Calculated properties

| Crystal | System | Theory | Remark | Shortest O–Hf bond length [angstrom] | Largest bond length d(O–Hf) [angstrom] | r(O_surf–Si_ads) [angstrom] |
|---|---|---|---|---|---|---|
| bare, unpassivated (-111) surface of the monoclinic polymorph of HfO2 | surface O atom (bonded to 2 Hf, and to Si of the adsorbate; 0.1 Å above the adsorbate-free surface's top heavy atom) beside reacted SiBr4 (split into Br3Si (on Hf and O) and Br (on Hf)), coverage 0.76 per nm² | r2SCAN+rVV10 | other products may be lower | 2.21 | 2.26 | 1.59 |